DFT results

Pnnm FeP2(101) on C2/m Al2O3(100) / r2SCAN+rVV10 with HSE06 band edges / valence band offset (FeP$_2$ relative to Al$_2$O$_3$) 2.74 eV / conduction band offset (FeP$_2$ relative to Al$_2$O$_3$) -2.29 eV
CaIn$_2$P$_2$(0001) on top of ScVO$_4$(100) / r2SCAN+rVV10 with HSE06 band edges / valence band offset (CaIn$_2$P$_2$ relative to ScVO$_4$) 3.32 eV / conduction band offset (CaIn$_2$P$_2$ relative to ScVO$_4$) 0.32 eV
tetragonal BaTiO$_3$(110) on top of MgAl$_2$O$_4$(110) / r2SCAN+rVV10 with HSE06 band edges / valence band offset (BaTiO$_3$ relative to MgAl$_2$O$_4$) 0.51 eV / conduction band offset (BaTiO$_3$ relative to MgAl$_2$O$_4$) -3.47 eV
P-3m1 HfTe2(0001) on P63/mmc WSe2(0001) / r2SCAN+rVV10 with HSE06 band edges (remark: this method failed a lab check: a barrier's change between two metals on one substrate) / n-SBH 1.00 eV / p-SBH 0.42 eV
In(101)/1L PdS$_2$ junction / r2SCAN+rVV10 / unrelaxed work of separation W$_{sep}$ 0.501 J/m^2 / out-of-plane spacing between the 2D layer and the electrode 2.792 Å / work function Φ of the contact 3.945 eV / vacuum-level shift ΔE$_{vac}$ upon sheet adsorption 0.475 eV
AlP$_{1-x}$Sb$_x$ (x = 0.125)/MgS$_{1-x}$Te$_x$ (x = 0.125) interface, (110) orientation, at the in-plane lattice constant of GaAs / HSE06 + spin-orbit coupling / valence band offset (AlP$_{0.875}$Sb$_{0.125}$ relative to MgS$_{0.875}$Te$_{0.125}$) 1.346 eV / calculated band gap E$_g$ of AlP$_{0.875}$Sb$_{0.125}$ 1.683 eV / calculated band gap E$_g$ of MgS$_{0.875}$Te$_{0.125}$ 3.440 eV
PtCoO$_2$(01$\bar{1}$2) covered by Ti(10$\bar{1}$0) / r2SCAN+rVV10 / ideal work of separation 4.76 J/m^2 / shortest nearest-neighbour distance across the interface 1.97 Å / contact potential -1.07 eV
Ti–ZrO$_2$ interface / r2SCAN with HSE06 band edges (remark: a learned potential made the glass; doubtful) / p-SBH 4.173 eV
Zr(10$\bar{1}$0)/1L GaS junction / r2SCAN+rVV10 with HSE06 band edges (remark: the sheet didn't stay whole; this method failed a lab check: a barrier's change between two contacts, against spectra) / n-SBH 1.664 eV / p-SBH 1.61 eV
Sb(0001) on C54-structured TiSi$_2$(001) / r2SCAN+rVV10 / ideal work of separation 0.94 J/m^2 / contact angle 0 ° / vertical distance across the interface 2.45 Å
TiN(100) covered by ZrSiO$_4$(110) / r2SCAN+rVV10 (remark: this method missed its lab check) / electronic contribution to the film's out-of-plane dielectric constant 3.83
MgSiAs$_2$(100) covered by SnS(100) / r2SCAN+rVV10 / ideal work of separation 0.59 J/m^2 / shortest nearest-neighbour distance across the interface 2.14 Å / dipole potential step across the interface -1.03 eV
PtSTe/MoS$_2$ bilayer / r2SCAN+rVV10 with HSE06 band edges / conduction band offset (PtSTe relative to MoS$_2$) 0.290 eV
MoSe$_2$/WSeTe bilayer / HSE06 with r2SCAN's spin-orbit shift / calculated band gap E$_g$ of WSeTe 1.493 eV / calculated band gap E$_g$ of MoSe$_2$ 1.795 eV
Si→C substitution at the PdSi(001)/Si(111) junction interface, 0.65×10¹⁴ per cm² / r2SCAN (remark: another sort of site lies lower; an idealized interface; this method failed its lab check) / interface segregation energy E$_{seg}$ with respect to bulk Si -0.46 eV / dopant energy at the interface relative to that in bulk PdSi -1.98 eV / Δφ$_{Bn}$, doped minus clean interface 0.00 eV
BeCu–GaAs(110) interface / r2SCAN with HSE06 band edges (remark: this method failed its lab check) / n-SBH 0.59 eV / p-SBH 0.63 eV
CuInSe$_2$(110) on top of BeTe(110) / r2SCAN+rVV10 with HSE06 band edges (remark: this method missed its lab check) / conduction band offset (CuInSe$_2$ relative to BeTe) -1.73 eV
MgF$_2$(110) covered by hexagonal Si$_3$N$_4$(11$\bar{2}$0) / r2SCAN+rVV10 / ideal work of separation 1.54 J/m^2 / shortest nearest-neighbour distance across the interface 1.71 Å / dipole potential step across the interface 0.58 eV
MoNi$_4$–Si(110) interface / r2SCAN with HSE06 band edges (remark: this method failed its lab check) / n-SBH 0.62 eV / p-SBH 0.50 eV
Ca$_2$Ga$_2$O$_5$(010) covered by CoSi$_2$(110) / r2SCAN+rVV10 / shortest nearest-neighbour distance across the interface 1.73 Å / dipole potential step across the interface 0.94 eV
GaAs/GaAs$_{0.8125}$P$_{0.0625}$Sb$_{0.125}$ interface, (001) orientation, at the in-plane lattice constant of In$_{0.3125}$Al$_{0.6875}$P / HSE06 + spin-orbit coupling / conduction band offset (GaAs$_{0.8125}$P$_{0.0625}$Sb$_{0.125}$ relative to GaAs) 0.001 eV / valence band offset (GaAs relative to GaAs$_{0.8125}$P$_{0.0625}$Sb$_{0.125}$) -0.199 eV / calculated band gap E$_g$ of GaAs 1.363 eV / calculated band gap E$_g$ of GaAs$_{0.8125}$P$_{0.0625}$Sb$_{0.125}$ 1.164 eV
ZrSSe on WSi2N4 / r2SCAN+rVV10 with HSE06 band edges / conduction band offset (ZrSSe relative to WSi$_2$N$_4$) -2.005 eV
largely disordered V$_3$Lu–Al$_2$O$_3$ interface, interfacial oxygen 7 nm⁻² / r2SCAN (remark: a learned potential made the glass) / Φ$_m$ of the separated electrode 3.378 eV
4H-SiC–DyTaO$_4$ interface / dielectric-dependent PBE0 (remark: a learned potential made the glass; 4f levels left out) / calculated gate dielectric bandgap 5.837 eV